DFT results

## U2W (space group I4/mmm), (100) surface, 6.8 Å film
HSE12s results
vacuum work function: 3.51 eV